DFT results

Within r2SCAN on HSE06 geometries, the calcium interstitial in diamond cubic Si [Fd$\bar{3}$m] (charge +1, spin 1/2, about C3v symmetry, nucleus: Si with 4 Si at 2.34 to 2.50 Å and 1 Ca at 2.83 Å, 2.83 Å from the atom with the most spin, mean of 3 alike) (remark: probably depends on the cell's size) is found to have an atomic spin population (Voronoi partitioning) of 0.045 electrons.
Within r2SCAN on HSE06 geometries, the boron interstitial in monoclinic HfO$_2$ [P2$_1$/c] (charge -2, spin 1/2, about C1 symmetry, nucleus: Hf with 7 O at 2.03 to 2.29 Å and 1 B at 2.55 Å, 2.55 Å from the atom with the most spin) (remark: this charge is never the stable one) is found to have an atomic spin population (Voronoi partitioning) of 0.147 electrons.
Within r2SCAN on HSE06 geometries, a vacancy of Si in 3C-SiC [F-43m] (3C polytype, charge +1, spin 1/2, about C2v symmetry, nucleus: Si with 4 C at 1.86 to 1.90 Å, 3.72 Å from the atom with the most spin, mean of 4 alike) (remark: a lower, rearranged state exists; the state is in doubt; may be spin-contaminated) is found to have an atomic spin population (Voronoi partitioning) of -0.002 electrons.
C on O's site next to C on O's site in alpha-quartz SiO2 [P3221] (charge -1, spin 1/2, about C1 symmetry, nucleus: Si with 3 O at 1.63 to 1.66 Å and 1 C at 1.80 Å, 2.83 Å from the atom with the most spin) was studied in PBEsol on HSE06 geometries, where its atomic spin population (Voronoi partitioning) equals 0.040 electrons.
Within r2SCAN on HSE06 geometries, the oxygen–aluminum complex (O$_\text{i}$–Al$_\text{Ga}$) in monoclinic InGaZnO$_4$ [P2/m] (Ga and Zn ordered in rows, charge +1, spin 1/2, about Cs symmetry, nucleus: O with 1 O at 1.31 Å, 1 Al at 1.95 Å and 1 In at 2.36 Å, part of the defect and with the most spin) is found to have an atomic spin population (Voronoi partitioning) of 0.436 electrons.
The hydrogen–phosphorus complex (H$_\text{i}$–P$_\text{Si}$) in sinoite (Si$_2$N$_2$O) (charge -1, spin 1/2, about C1 symmetry, nucleus: Si with 3 N at 1.64 to 1.75 Å and 1 O at 1.65 Å, 4.1 Å from the atom with the most spin) was studied in r2SCAN on HSE06 geometries (remark: this charge is never the stable one), where its atomic spin population (Voronoi partitioning) equals 0.009 electrons.
Within PBEsol on HSE06 geometries, C on Si's site next to interstitial H in β-Si3N4 [P63/m] (charge 0, spin 1/2, about Cs symmetry, nucleus: Si with 4 N at 1.72 to 1.77 Å, 2.79 Å from the atom with the most spin, mean of 2 alike) (remark: this charge is never the stable one) is found to have an atomic spin population (Voronoi partitioning) of 0.014 electrons.
Within r2SCAN on HSE06 geometries, nitrogen-site carbon in wurtzite AlN [P6$_3$mc] (charge +1, spin 1, about C1 symmetry, nucleus: Al with 3 N at 1.86 to 1.89 Å and 1 C at 1.97 Å, 1.97 Å from the atom with the most spin) is found to have an atomic spin population (Voronoi partitioning) of 0.002 electrons.